formula; symmetry; system; theory; remark; result
Cu2HgSiTe2Se2; C2; Mn on Cu's site, in the growth that favours it most; r²SCAN+rVV10 with HSE06 band edges; further charges may be stable; formation energy in the +1 charge state with the Fermi level at the valence band maximum 0.23 eV
cubic BaSnO₃; No. 221; barium antisite on the tin site (BaSn), growth conditions most conducive to defect formation; r²SCAN with HSE06 band edges; -; formation energy in the -2 charge state with the Fermi level at the valence band maximum 8.15 eV